DFT results

Crystal  Symmetry  Method  Remark  Formation energy referenced to the F-43m phases of ZnS and CdS [meV per atom]
ZnCdS2  P-4m2  WC  doubtful: it includes the strain energy of another functional's geometry  15.37